DFT results

At the HSE03 level, a (100)-oriented tetragonal ordered Hf0.5Ti0.5O2 surface in I-4m2, no. 119 (5.8 Å slab) (remark: doubtful: the cells may differ in a second way, such as a distortion that only some of them made, so their differences needn't come from the stated change) shows an electron affinity of 3.70 eV.
At the PBE level, a (010)-oriented monoclinic MgSn2O3 surface in P21/m, no. 11 (6.0 Å slab) shows an electron affinity of 3.07 eV.
According to HSE06@PBE, a (001)-oriented α-cesium perrhenate surface in I41/amd, no. 141 (14.7 Å slab) has an electron affinity of 2.65 eV.
According to PBEsol, the (11-20) surface of wurtzite BP in P63mc (8.0 Å film) has an electron affinity of 4.63 eV.